Simulation summary

With RPBE//rev-vdW-DF2, we obtain for PH3* on Al/Cu-terminated θ-CuAl2(101) (remark: the same calculation in rev-vdW-DF2 missed its lab check) an adsorption energy, with more negative values meaning stronger binding of -0.20 eV.
With rev-vdW-DF2, we obtain for cleavage of TaI5* into TaI4* + I* on an Al3Ta(110) slab terminated by Al and pre-covered by 3.6 CH3CH(CH2)CH3 per nm² (lateral cell area: 1.4 nm²) (remark: the layer rearranges into a higher form than its reference, and a lower one may exist) a Ta–I distance in the transition state, breaking bond of 3.43 Å, a ν_imag of the transition state (magnitude, slab frozen) of 27 1/cm, a net QTAIM charge on the adsorbate in the transition state of -0.42 e and a zero-point energy contribution to the forward activation barrier of -0.01 eV.
With PBEsol, we obtain for diffusion of the pair of substitutional Cl and a vacancy on Ti sites along the (131) twin boundary in C54 TiSi2 (with a the shortest axis and c the longest) (remark: not checked against measurements; may depend on the cell's width; the defect's lowest form includes an antisite, and might come apart) a ΔE_seg (reference: same defect in bulk TiSi2, negative = segregation favored) of -1.92 eV.
With rev-vdW-DF2, we obtain for H2O adsorbed on Mo(110) precovered with 4.5 N(CH3)2 per nm² (1.12 nm² cell) (remark: this method missed its lab check on clean surfaces; it binds differently on the clean surface) a ΔΔE_ads vs. clean surface (positive = weaker binding) of 0.43 eV.
Calculations on a Si vacancy near the interface of Al2O3 on 4H-SiC(0001) (3.3 Å into the 4H-SiC from interface 1, the Si face, (0001), of 4H-SiC against Al2O3, at a site bonded to 4 C) with HSE06 (remark: one site in one model; a metastable level; the defect moves or rebonds away from this site; this method missed its lab check) yield a defect level (0/-1) above EV of a-Al2O3 of 3.65 eV and a CTL (0/-1) depth below the a-Al2O3 CBM of 1.79 eV.
Calculations on Co on Zn's site in MgZnO2 (Pmc21) (an ordered alloy) with HSE06 (remark: this method missed its lab check on levels) yield an emission bandwidth at room temperature for electron capture by a center of charge +1 of 0.70 eV.
Calculations on the reaction Nb-O + CH3OH → Nb-OCH3 + H-O of one molecule with one Nb-O bond in amorphous Nb2O5 (at one 2.05 Å bond picked as typical, with the attacked Nb bonded to 7 O, and the leaving O to 2 Nb at an angle of 110° to the bond, with the molecule beside it, before it reacts) with r2SCAN+rVV10 (remark: a learned potential made the glass; other bonds change too) yield a d(Nb–O) between the attacked and leaving atoms of 2.05 Å, a d(Nb–O) between the attacked atom and the O from the molecule of 4.86 Å, a distance between the O of the molecule and the transferred H of 0.98 Å and a d(O_leaving–H_transferred) of 4.87 Å.
Calculations on a Ga atom (bonded to 4 O; 3.24 Å from the defect) at an O vacancy holding two H (charge +2; as one H on metal and a hydroxyl; the missing O was bonded to 1 In and 2 Ga; nearest metals Ga at 1.8 Å, In at 2.2 Å, Ga at 2.5 Å, Ga at 3.4 Å and Ga at 3.8 Å) in amorphous In-Ga-Zn oxide (In:Ga:Zn = 2:3:1) with r²SCAN (remark: not checked against measurements; a learned potential made the glass; without the cell's charged background, about 0.2 eV higher per unit of positive charge; with the core hole its sign may differ) yield an initial-state Ga 1s core-level binding energy shift relative to the Ga average in the defect-free film of 0.03 eV and a Ga 1s binding energy shift in the initial-state approximation, relative to the same atom without the defect of -0.09 eV.
Calculations on a recoiling Te atom in Sb2Te3 (tetradymite structure, bonded to 6 Sb, 140-atom cell at 0 K, at r2SCAN+rVV10's lattice, kicked about 3° off [11-20], 45° from pointing at a bonded neighbour, on a line that passes 0.2 Å from the Te atom 4.3 Å ahead) with r2SCAN molecular dynamics (remark: not checked against measurements; may depend on the cell's size, as an interstitial ended nearer an image of its vacancy) yield an E_stored (relaxed defects, E_PKA = 22.6 eV) of 3.93 eV.
Calculations on Ag-substituted polar orthorhombic HfO2 with Ag on 6.25% of cation sites and 4.69% of the O sites vacant to compensate it (no applied stress, one SQS realization with cell contents Hf30Ag2O61) with r²SCAN yield a mean static dielectric constant at fixed strain of 22.3, a long-axis (a) static dielectric constant, strain-clamped of 19.6, a static dielectric constant along b at fixed strain of 22.4 and an ε33^S (static, polar axis c) of 24.8.
With r2SCAN+rVV10//rev-vdW-DF2, we obtain for the reaction Co(acac)3(g) + 1/2 Si2H6(g) → CoSi(s) + 9/2 C2H4(g) + 6 CO(g) + 3 H2(g) (acac: acetylacetonate) (remark: this method missed its lab check, putting depositions too far uphill) an electronic energy of reaction of 11.25 eV, a free energy of reaction, ΔGr, at 200 °C and a partial pressure of 1 bar for each gas of 1.37 eV, a free energy of reaction, ΔGr, at 300 °C and a partial pressure of 1 bar for each gas of -0.44 eV and a free energy of reaction, ΔGr, at 400 °C and a partial pressure of 1 bar for each gas of -2.23 eV.
With optB88-vdW//rev-vdW-DF2, we obtain for Al(CH3)3* → Al(CH3)2* + CH3* on Pt(111) (remark: the same calculation in rev-vdW-DF2 missed its lab check; a reactant or product has no intact minimum; further bonds break past the saddle) a transition-state level on the energy profile, with the gas-phase reactant as zero of -2.64 eV.
With r²SCAN, we obtain for an In atom (bonded to 5 O; 3.51 Å from the defect) at interstitial H (charge -1; as H on metal; nearest metals Ga at 1.5 Å, In at 2.5 Å, Ga at 2.6 Å, Ga at 3.1 Å and In at 3.4 Å) in amorphous ternary oxide containing indium and gallium in a mole ratio of 2 to 1 (remark: such values missed their lab check, which had only other elements; a learned potential made the glass; usually not the lowest form at this charge; includes a lasting rearrangement of the glass) a ¹¹⁵In C_Q of 295 MHz and a ηQ of 0.67.
With RPBE, we obtain for interfacial diffusion of O at the Cu(111)/α-Al2O3(0001) coincidence interface with Al termination (13:4 lattice match, 13.9° rotation, strains of -4.2% and -4.2% in Al2O3) (remark: the same calculation in r2SCAN missed its lab check; an idealized interface; the cell's two interfaces act on each other across the thin layer) a ΔE_sub of O relative to the most stable O state there of 0.61 eV and an energy of O in the interstitial position above its ground-state configuration there of 0.00 eV.
Calculations on O2* dissociation to 2 O* on Ir(111) + 1.9 hfac/nm² (1.61 nm² cell, hfac: hexafluoroacetylacetonate) with harmonic transition-state theory on optB88-vdW//rev-vdW-DF2 (remark: the same calculation in rev-vdW-DF2 missed its lab check on clean surfaces' barriers; any barrier to entering the layer is left out) yield a log10 of the reactive sticking coefficient at 300 °C, neglecting site blocking by the layer of 0.0.
With B2GP-PLYP-D3(BJ)//ωB97X-D3(BJ), we obtain for the gas-phase dissociative electron attachment e⁻ + ZrF4(NCMe) → ZrF3(NCMe)⁻ + F (NCMe: acetonitrile) (remark: not checked against measurements) a thermochemical onset at 0 K of 4.25 eV.
Calculations on splitting of chemisorbed CH3NH2 into adsorbed CH2NH2 and a hydrogen adatom on Al-terminated Ni2Al3(10-11) with harmonic transition-state theory on r2SCAN+rVV10//rev-vdW-DF2 (remark: the same calculation in rev-vdW-DF2 missed its lab check on barriers) yield a log10 of the forward rate coefficient in s⁻¹ at 200 °C of -1.0, a log10 of the forward rate coefficient in s⁻¹ at 300 °C of 1.2, a log10 of the forward rate coefficient in s⁻¹ at 400 °C of 2.8, a log10 of the reverse rate coefficient in s⁻¹ per surface site at 300 °C, for unit coverages of the reacting species of -3.6 and a log10 of the reactive sticking probability at 300 °C of -3.6.
With ωB97M-V//ωB97X-D3(BJ), we obtain for the gas-phase dissociation TaCl3(OiPr)2⁺ → TaCl2(OiPr)2 + Cl⁺ (remark: not checked against measurements) a D(0 K) of 7.96 eV.
With PBEsol on HSE06 geometries, we obtain for Ru on Ti's site in tetragonal SrTiO3 (I4/mcm) (charge +1, spin 3/2, about C1 symmetry, nucleus: Ti with 6 O at 1.87 to 2.04 Å, 3.93 Å from the atom with the most spin, mean of 3 alike) (remark: not checked against measurements; some of the distortion may be the host's own) a nuclear quadrupole coupling constant CQ of ⁴⁷Ti of 10.8 MHz.
Calculations on the gas-phase oxidative addition Cu(hfac) + H2O → CuH(hfac)(OH) (hfac: hexafluoroacetylacetonate) with transition-state theory with Eckart tunneling on r2SCAN-D4//ωB97X-D3(BJ) (remark: the same calculation in ωB97M-V missed its lab check on rates; in ωB97M-V at 300 °C it's limited by the product's own Gibbs energy, so only an upper bound; a species has a lower, rearranged form; may be far slower at low pressure) yield a log10 of the bimolecular rate constant in cm³/(molecule·s) at 100 °C (high-pressure limit) of -19.7, a log10 of the bimolecular rate constant in cm³/(molecule·s) at 200 °C (high-pressure limit) of -18.4, a log10 of the bimolecular rate constant in cm³/(molecule·s) at 300 °C (high-pressure limit) of -17.5 and a log10 of the bimolecular rate constant in cm³/(molecule·s) at 400 °C (high-pressure limit) of -16.8.
Calculations on the reaction PHC(CH3)3* → PH* + H* + CH2C(CH3)2(g) (β-hydride elimination; the group's β H atom goes to a surface Sb atom that is three or more bonds from its site) at two bonded surface atoms (Ga-PHC(CH3)3 and Sb-H) on otherwise clean GaSb(110) (1.58 nm² cell) with transition-state theory on HSE06-D3(BJ)//r2SCAN+rVV10 (remark: not checked against measurements; a lower path may exist; the products lie above the transition state) yield a log10 k (s⁻¹) for barrier crossing from the initial state of the path, 400 °C of -6.4, a log10 k (s⁻¹) for barrier crossing from the initial state of the path, 550 °C of -2.6 and a log10 k (s⁻¹) for barrier crossing from the initial state of the path, 700 °C of 0.1.
Calculations on a vanadium-for-Ti substitution in anatase titanium(IV) oxide (I41/amd) (charge +2, spin 1/2, about C1 symmetry, nucleus: O with 1 V at 1.91 Å and 2 Ti at 1.99 to 2.01 Å, 2.64 Å from the atom with the most spin) with PBEsol on HSE06 geometries (remark: a lower, rearranged state exists) yield a Fermi contact hyperfine coupling a_iso of ¹⁷O of -6.96 MHz, a uniaxial hyperfine constant b of the oxygen-17 nucleus (A∥ = a + 2b) of -10.9 MHz, an e²qQ/h for ¹⁷O of -1.93 MHz and a N↑ − N↓ in the atom's Voronoi cell of 0.070 electrons.
Calculations on a Sn-for-Ta substitution (Sn_Ta) in tantalum disilicide (P6222) with optB86b-vdW on r2SCAN geometries (remark: not checked against measurements) yield a Sn impurity formation energy, referenced to bulk Sn and bulk Ta of 5.33 eV.
With r²SCAN, we obtain for a Zn atom (bonded to 4 O; 3.84 Å from the defect) at interstitial H (charge -1; as H on metal; nearest metals Zn at 1.7 Å, Ga at 1.7 Å, Zn at 2.5 Å, Zn at 2.9 Å and Zn at 3.1 Å) in amorphous In-Ga-Zn oxide (In:Ga:Zn = 1:3:6) (remark: not checked against measurements; a learned potential made the glass; usually not the lowest form at this charge; without the cell's charged background, about 0.2 eV higher per unit of positive charge; with the core hole its sign may differ) an initial-state Zn 1s core-level binding energy shift relative to the Zn average in the defect-free film of -0.70 eV and a Zn 1s binding energy shift in the initial-state approximation, relative to the same atom without the defect of -0.02 eV.
With HISS, we obtain for interstitial H near the interface of nitrided SiO2 on Si(110) (5.1 Å from interface 2 in a-SiO2, bonded to 1 O for q = +1 and to 1 Si for q = -1) (remark: one site in one model; one charge is only metastable; its depth differs with its charge; the same calculation in HSE06 missed its lab check) a thermodynamic charge-state transition energy (+1/0) from the top of the silicon valence band of 1.89 eV.
Calculations on Al/P co-doped orthorhombic Pbcn HfO2 with 9.38% Al and 9.38% P on the cation sites (no applied stress, one SQS realization with cell contents Hf26Al3P3O64) with PBEsol (remark: not checked against measurements) yield a calculated bandgap (counting any defect levels) of 3.83 eV.
With HSE06 on r2SCAN geometries, we obtain for an O atom (bonded to 4 In; to 3 In without the defect; 2.80 Å from the defect) at an O vacancy with one H 2.3 Å away (charge -1; as H on metal; the missing O was bonded to 3 In; the metals nearest to the vacant site are In at 1.5 Å, In at 1.9 Å, In at 2.3 Å, In at 3.1 Å and In at 3.5 Å) in amorphous In-Ga-Zn-O (In:Ga:Zn = 10:1:1) (remark: such values missed their lab check; a learned potential made the glass; it may ionize in a larger cell; metals trap two of the electrons, and in HSE06 such forms are almost never as stable as charge +1) a C_Q(¹⁷O) of 3.16 MHz.
Calculations on an O atom (neighbours Ga at 1.91 Å (which has 4 O), In at 2.25 Å (5 O), In at 2.26 Å (5 O), In at 2.53 Å (6 O); 3.18 Å from the defect) at an O vacancy (charge +2; the missing O was bonded to 2 In and 2 Ga; nearest metals Ga at 2.3 Å, In at 2.3 Å, Ga at 2.4 Å, In at 2.6 Å and Ga at 3.4 Å) in amorphous ternary oxide containing indium and gallium in a mole ratio of 3 to 1 with r2SCAN ΔSCF (remark: not checked against measurements; a learned potential made the glass; includes a lasting rearrangement of the glass; without the cell's charged background, about 0.2 eV higher per unit of positive charge) yield a ΔEB(O 1s) with respect to the pristine-film O average of 0.79 eV.
Calculations on the C-Y pair (C_O–Y_Zr) in ordered Hf0.5Zr0.5O2 (Pc) (ordered phase of the alloy, minimum-energy defect configuration at each q) with HSE06 (remark: its two charges lie on unlike sites or axes; not checked against measurements) yield a CTL (+1/-1) referenced to the valence band edge, cell volume changed hydrostatically by -1.5% of 3.324 eV, a CTL (+1/-1) referenced to the valence band edge, cell volume changed hydrostatically by +1.5% of 3.319 eV, a thermodynamic transition level ε(+1/-1) relative to the valence band maximum under -2% biaxial strain in the (001) plane of 3.199 eV, a thermodynamic transition level ε(+1/-1) relative to the valence band maximum under +2% biaxial strain in the (001) plane of 3.479 eV, a CTL (+1/-1) referenced to the valence band edge at -1% strain, uniaxial loading along [100] of 3.343 eV and a CTL (+1/-1) referenced to the valence band edge at +1% strain, uniaxial loading along [100] of 3.293 eV.
With r²SCAN, we obtain for an excess helium atom in a-MoN (ensemble average over cells, no zero-point contribution) (remark: not checked against measurements; an unconverged hop may be higher; the chain of hops may not join up in DFT; a lower path may have been missed; for H in metallic glasses such barriers are mostly above the measured ones; a learned potential made the glass) an Ea,perm per atom (He gas reference) of 3.94 eV and a diffusion energy barrier of 2.98 eV.
With r2SCAN+rVV10, we obtain for a short-circuited NiSi2(001)/AlN(0001)/NiSi2(001) capacitor with a wurtzite film and Ni-terminated electrodes (8 cation planes thick, fluorite-type NiSi2 strained to fit the film, abrupt single-domain model, polarized from bottom to top, with one N vacancy in the outermost layer at the top interface, one per 75 Å², neutral cell, planes counted from the interface that the polarization points away from) (remark: not checked against measurements; an electrode reconstructed) a Bader charge averaged over the cations in cation plane 1 of 2.39 e, a Bader charge averaged over the cations in cation plane 2 of 2.40 e, a Bader charge averaged over the cations in cation plane 3 of 2.40 e, a Bader charge averaged over the cations in cation plane 4 of 2.40 e, a Bader charge averaged over the cations in cation plane 5 of 2.40 e and a Bader charge averaged over the cations in cation plane 6 of 2.40 e.
Calculations on H_Mo in MoSi2(110) (tetragonal, Mo/Si termination, site depth 4.6 Å) (H off-centre in the vacancy, vacancy formation energy included) with r2SCAN+rVV10 on rescaled rev-vdW-DF2 geometries (remark: the same calculation in rev-vdW-DF2 missed its lab check on pure metals) yield a replacement energy of Mo by H, with ½ H2(g) as the H source and solid Mo as the Mo reservoir of 4.60 eV.